DFT results

- In2AuPd [#164]: DFT-r2SCAN density of states within about 0.2 eV of the Fermi level 0.406 states/eV per atom, mean Fermi velocity 9.548 10⁵ m/s, Drude plasma energy (mean over directions) 7.509 eV, Drude plasma energy (in the basal plane) 8.297 eV, Drude plasma energy (along c) 5.607 eV, resistivity times mean free path, ρλ (mean over directions) 10.04 10⁻¹⁶ Ω m²